According to r²SCAN+rVV10, the reaction Si-O + H2O → Si-OH + H-O of one molecule with one Si-O bond in amorphous Zn2SiO4 (at one 1.59 Å bond picked for a low product, with the attacked Si bonded to 4 O, and the leaving O to 1 Si and 1 Zn at an angle of 145° to the bond) (remark: this method missed its lab check on reaction energies; a learned potential made the glass; other bonds change too; the search is unsure in glasses with a metal; the molecule splits at another bond first) has a reaction energy (from the free gas and the empty glass, negative if favourable) of -2.10 eV.